1. YTi2Ru3 (P4/mmm, #123): BLYP calculated band gap 0.00 eV
2. BiSb2GaSe6 (Cm, #8), two-dimensional structure, 3 monolayers: r²SCAN+rVV10 calculated band gap 0.60 eV
3. CsRbBr2F2 (I4mm, #107), (110) surface plane, 11.8 Å thin film: HSE06 calculated band gap 3.96 eV
4. ordered Hg0.25Zn0.75Se (P3m1, #156): r2SCAN calculated band gap 0.69 eV
5. La2Ni3 (Cmce, #64): r2SCAN calculated band gap 0.00 eV
6. SrZnBiH (P3m1, #156), (11-20) surface plane, 11.2 Å thin film: HSE12 calculated band gap 1.92 eV
7. Ti3RuZn2 (P4/mmm, #123): HSE06 calculated band gap 0.00 eV
8. Sc2SnN (R-3m), (11-20) surface, 4.9 Å film: PBEsol calculated band gap 0.00 eV
9. Heusler Rh2CuSn (Fm-3m, #225): HSE06 calculated band gap 0.00 eV
10. CsRb4Br5 (I4/mmm), (110) surface, 13.9 Å film: PBEsol calculated band gap 4.17 eV
11. Nb2Ru (P-3m1, #164): MS1 calculated band gap 0.00 eV
12. AgInTeSe (P2_1, #4): r²SCAN+rVV10 (remark: doubtful: the gap is so narrow that the bands may be crossed or inverted) calculated band gap 0.14 eV